O vacancy with added N near the interface of SiO2 on Si0.5Ge0.5(001) strained to Si, 0.3 Å from interface 1 on the Si0.5Ge0.5 side
functional: HISS
remark: one site in one model; the same calculation in HSE06 missed its lab check
thermodynamic charge transition level ε(0/-1) referenced to the Si0.5Ge0.5 valence band maximum: 0.01 eV

interstitial H near the interface of pseudomorphic Si0.5Ge0.5 on Si(001), 0.0 Å into the Si from interface 1, bonded to 1 Ge + 1 Si at charge +1, bonded to 1 Si at charge -1
functional: HSE06 hybrid DFT
remark: one site in one model; one charge is only metastable; this method missed its lab check
thermodynamic charge transition level ε(0/-1) referenced to the Si0.5Ge0.5 valence band maximum: -0.02 eV
energy from the 0/-1 defect transition level up to the Si0.5Ge0.5 CBM: 0.76 eV
0/-1 trap level above the silicon valence band edge: 0.49 eV
CTL (0/-1) depth below the Si CBM: 0.64 eV